formula & symmetry & method & width of the energy window where the principal components of Re ε differ in sign [eV] & chroma & CIELAB lightness & CIE a* & CIELAB b* & minimum plasma energy over polarizations [eV] \\
\hline
HfVSb & I4/mmm & r2SCAN & 0.00 & 6 & 75 & -2 & 6 & 2.43 \\
SrNiCuSi & R3m & r2SCAN & 0.66 & 11 & 75 & 10 & 4 & 1.46 \\